We ran r²SCAN on F6IrNa (R-3m) and found that its onset of the high-absorption region (α ≥ 10/μm) is 2.941 eV, its R(589 nm) is 10.36 %, its n(589 nm) is 1.949, its imaginary part of the refractive index at 589 nm is 0.000, its n(193 nm) is 2.194 and its imaginary part of the refractive index at 193 nm is 0.194. We ran GGA-PBEsol on ordered LaMo0.5W0.5N3 (R3) and found that its onset of the high-absorption region (α ≥ 10/μm) is 1.594 eV, its R(589 nm) is 47.27 %, its n(589 nm) is 4.429, its imaginary part of the refractive index at 589 nm is 2.030, its n(193 nm) is 2.248 and its imaginary part of the refractive index at 193 nm is 1.455. We ran SCAN on MgPb3Se2Te2 (Cmmm) and found that its onset of the high-absorption region (α ≥ 10/μm) is 1.665 eV, its R(589 nm) is 53.55 %, its n(589 nm) is 5.726, its imaginary part of the refractive index at 589 nm is 2.016, its n(193 nm) is 1.325 and its imaginary part of the refractive index at 193 nm is 1.323. We ran r²SCAN on CaAu2Se4 (I41/a) (at 1 GPa) and found that its onset of the high-absorption region (α ≥ 10/μm) is 1.368 eV, its R(589 nm) is 40.98 %, its n(589 nm) is 3.610, its imaginary part of the refractive index at 589 nm is 1.792, its n(193 nm) is 1.775 and its imaginary part of the refractive index at 193 nm is 1.935. We ran GGA-PBEsol on BaSiO3 (P212121) (-2.4% biaxial strain in the (001) plane) and found that its onset of the high-absorption region (α ≥ 10/μm) is 6.069 eV, its R(589 nm) is 8.582 %, its n(589 nm) is 1.829, its imaginary part of the refractive index at 589 nm is 0.000, its n(193 nm) is 2.358 and its imaginary part of the refractive index at 193 nm is 0.305. Experimentally, unstrained BaSiO3 (P212121) has a refractive index of 1.67. When Ag3KLiNaP2 (R3m) is calculated with HSE06, the onset of the high-absorption region (α ≥ 10/μm) is 1.801 eV, the n(589 nm) is 3.597, the n(193 nm) is 1.138 and the imaginary part of the refractive index at 193 nm is 1.510. When CoGaO3 (P63/mmc) is calculated with r²SCAN, the onset of the high-absorption region (α ≥ 10/μm) is 2.041 eV, the R(589 nm) is 29.37 %, the n(589 nm) is 3.216, the imaginary part of the refractive index at 589 nm is 0.664, the n(193 nm) is 1.334 and the imaginary part of the refractive index at 193 nm is 1.151. We ran r²SCAN+D3(BJ) on BBrH5N (Cmc21) and found that its onset of the high-absorption region (α ≥ 10/μm) is 6.430 eV, its R(589 nm) is 7.117 %, its n(589 nm) is 1.728, its imaginary part of the refractive index at 589 nm is 0.000, its n(193 nm) is 2.250 and its imaginary part of the refractive index at 193 nm is 0.144. When GaCl3 (P-1) is calculated with rev-vdW-DF2, the onset of the high-absorption region (α ≥ 10/μm) is 4.493 eV, the R(589 nm) is 9.401 %, the n(589 nm) is 1.884, the imaginary part of the refractive index at 589 nm is 0.000, the n(193 nm) is 2.524 and the imaginary part of the refractive index at 193 nm is 0.674. We ran mBJ on AgInTe2 (Pca21) and found that its onset of the high-absorption region (α ≥ 10/μm) is 1.594 eV, its R(589 nm) is 28.51 %, its n(589 nm) is 2.954, its imaginary part of the refractive index at 589 nm is 0.945, its n(193 nm) is 1.505 and its imaginary part of the refractive index at 193 nm is 1.912. In the lab, AgInTe2 (chalcopyrite, I-42d) shows a refractive index of 3.4. We ran GGA-PBEsol on C3N6ScY (Cm) and found that its onset of the high-absorption region (α ≥ 10/μm) is 3.113 eV, its R(589 nm) is 21.08 %, its n(589 nm) is 2.698, its imaginary part of the refractive index at 589 nm is 0.011, its n(193 nm) is 2.021 and its imaginary part of the refractive index at 193 nm is 1.409. When ordered InMo0.5W0.5N3 (R3) is calculated with mBEEF, the onset of the high-absorption region (α ≥ 10/μm) is 2.212 eV, the R(589 nm) is 38.44 %, the n(589 nm) is 4.251, the imaginary part of the refractive index at 589 nm is 0.217, the n(193 nm) is 2.138 and the imaginary part of the refractive index at 193 nm is 1.573. We ran r²SCAN on Cu2BiInSe4 (I-42m) and found that its onset of the high-absorption region (α ≥ 10/μm) is 1.469 eV, its R(589 nm) is 36.24 %, its n(589 nm) is 3.518, its imaginary part of the refractive index at 589 nm is 1.288, its n(193 nm) is 1.549 and its imaginary part of the refractive index at 193 nm is 1.525. We ran RS-DDH on Cu2LuO2ScSe2 (P4mm) and found that its onset of the high-absorption region (α ≥ 10/μm) is 2.658 eV, its R(589 nm) is 26.97 %, its n(589 nm) is 3.161, its imaginary part of the refractive index at 589 nm is 0.035, its n(193 nm) is 2.842 and its imaginary part of the refractive index at 193 nm is 1.867. We ran GGA-PBEsol on F5Na (I41/amd) (at 10 gigapascals) and found that its onset of the high-absorption region (α ≥ 10/μm) is 1.057 eV, its R(589 nm) is 69.92 %, its n(589 nm) is 1.012, its imaginary part of the refractive index at 589 nm is 3.067, its n(193 nm) is 0.666 and its imaginary part of the refractive index at 193 nm is 0.093. When O6Pb2SnTi (P4/mmm) is calculated with GW (G0W0 from HSE06), the onset of the high-absorption region (α ≥ 10/μm) is 4.965 eV, the R(589 nm) is 16.61 %, the n(589 nm) is 2.376, the imaginary part of the refractive index at 589 nm is 0.000, the n(193 nm) is 2.683 and the imaginary part of the refractive index at 193 nm is 1.229. When ordered In0.25Al0.75Sb0.625As0.375 (P3m1) (biaxial ε∥ = -0.5%, (0001) plane) is calculated with TASK, the onset of the high-absorption region (α ≥ 10/μm) is 3.060 eV, the R(589 nm) is 27.34 %, the n(589 nm) is 3.190, the imaginary part of the refractive index at 589 nm is 0.075, the n(193 nm) is 1.406 and the imaginary part of the refractive index at 193 nm is 2.645. When ordered AuAl0.5Ga0.5Se2 (I-4) is calculated with r²SCAN, the onset of the high-absorption region (α ≥ 10/μm) is 1.850 eV, the R(589 nm) is 34.10 %, the n(589 nm) is 3.520, the imaginary part of the refractive index at 589 nm is 0.967, the n(193 nm) is 2.236 and the imaginary part of the refractive index at 193 nm is 1.760. When Cu2HgS4Si (I-42m) is calculated with GGA-PBEsol, the onset of the high-absorption region (α ≥ 10/μm) is 1.795 eV, the R(589 nm) is 29.75 %, the n(589 nm) is 3.186, the imaginary part of the refractive index at 589 nm is 0.787, the n(193 nm) is 2.256 and the imaginary part of the refractive index at 193 nm is 1.696. We ran v2-sregTM on orthorhombic perovskite O3ScY and found that its onset of the high-absorption region (α ≥ 10/μm) is 5.064 eV, its R(589 nm) is 14.11 %, its n(589 nm) is 2.203, its imaginary part of the refractive index at 589 nm is 0.000, its n(193 nm) is 2.655 and its imaginary part of the refractive index at 193 nm is 1.222. We ran GGA-PBEsol on inverse perovskite GeOSr3 (Pnma) (remark: doubtful) and found that its onset of the high-absorption region (α ≥ 10/μm) is 0.693 eV. When LiNbCoAl (F-43m) (-1.6% uniaxial strain along [110]) is calculated with HSE06, the onset of the high-absorption region (α ≥ 10/μm) is 1.770 eV, the R(589 nm) is 55.60 %, the n(589 nm) is 6.445, the imaginary part of the refractive index at 589 nm is 1.623, the n(193 nm) is 1.671 and the imaginary part of the refractive index at 193 nm is 2.090. We ran r²SCAN on tetragonal InTe (I4/mcm) (+0.8% uniaxial strain along [001]) and found that its onset of the high-absorption region (α ≥ 10/μm) is 1.884 eV, its R(589 nm) is 42.21 %, its n(589 nm) is 4.584, its imaginary part of the refractive index at 589 nm is 0.738, its n(193 nm) is 1.043 and its imaginary part of the refractive index at 193 nm is 2.161. When MgP2Pb (I-42d) (+1.6% strain applied along the [001] axis) is calculated with HSE06, the onset of the high-absorption region (α ≥ 10/μm) is 2.005 eV, the R(589 nm) is 37.39 %, the n(589 nm) is 4.012, the imaginary part of the refractive index at 589 nm is 0.714, the n(193 nm) is 1.774 and the imaginary part of the refractive index at 193 nm is 2.394. When CaZrNb2O8 (I-4m2) (+4.5% shear strain between [110] and [001]) is calculated with GGA-PBEsol, the onset of the high-absorption region (α ≥ 10/μm) is 4.253 eV, the R(589 nm) is 15.61 %, the n(589 nm) is 2.307, the imaginary part of the refractive index at 589 nm is 0.000, the n(193 nm) is 2.432 and the imaginary part of the refractive index at 193 nm is 1.350. We ran r²SCAN on CKN (Cc) (at 1.5 gigapascals) and found that its onset of the high-absorption region (α ≥ 10/μm) is 6.580 eV, its R(589 nm) is 4.692 %, its n(589 nm) is 1.553, its imaginary part of the refractive index at 589 nm is 0.000, its n(193 nm) is 1.902 and its imaginary part of the refractive index at 193 nm is 0.122. When CKN (Fm-3m) at ambient pressure is measured, the refractive index is 1.41 (single crystal, at 589 nm, 298 K). We ran HSE06 on Pb6S2SeTe3 (C2/m) (+0.75% biaxial strain in the (001) plane) and found that its onset of the high-absorption region (α ≥ 10/μm) is 1.776 eV, its R(589 nm) is 53.26 %, its n(589 nm) is 6.104, its imaginary part of the refractive index at 589 nm is 1.333, its n(193 nm) is 0.857 and its imaginary part of the refractive index at 193 nm is 1.463. We ran r²SCAN on KNbO3 (Pm-3m) and found that its onset of the high-absorption region (α ≥ 10/μm) is 2.823 eV, its R(589 nm) is 20.13 %, its n(589 nm) is 2.627, its imaginary part of the refractive index at 589 nm is 0.000 and its n(193 nm) is 1.434. When KNbO3 (amorphous) is measured, the refractive index is 2.119 (barrier layer amorphised by He ion implantation, waveguide mode profiling). We ran v2-sregTM on CrSn2O6 (P42/mnm) (-1.6% uniaxial strain along [110]) and found that its onset of the high-absorption region (α ≥ 10/μm) is 1.692 eV, its R(589 nm) is 17.87 %, its n(589 nm) is 2.315, its imaginary part of the refractive index at 589 nm is 0.534, its n(193 nm) is 1.879 and its imaginary part of the refractive index at 193 nm is 1.233. We ran GGA-PBEsol on LaOS (Cmce) and found that its onset of the high-absorption region (α ≥ 10/μm) is 3.212 eV, its R(589 nm) is 22.29 %, its n(589 nm) is 2.788, its imaginary part of the refractive index at 589 nm is 0.058, its n(193 nm) is 2.482 and its imaginary part of the refractive index at 193 nm is 1.384. When AsO8Sc2V (Amm2) (biaxial ε∥ = +0.75%, (001) plane) is calculated with GW (G0W0 from PBEsol), the onset of the high-absorption region (α ≥ 10/μm) is 6.120 eV, the R(589 nm) is 9.435 %, the n(589 nm) is 1.887, the imaginary part of the refractive index at 589 nm is 0.000, the n(193 nm) is 2.637 and the imaginary part of the refractive index at 193 nm is 0.438. We ran r²SCAN on cubic inverse perovskite Ca3GeO (at 1 gigapascals) and found that its onset of the high-absorption region (α ≥ 10/μm) is 1.116 eV, its R(589 nm) is 34.38 %, its n(589 nm) is 3.294, its imaginary part of the refractive index at 589 nm is 1.281, its n(193 nm) is 1.093 and its imaginary part of the refractive index at 193 nm is 1.474.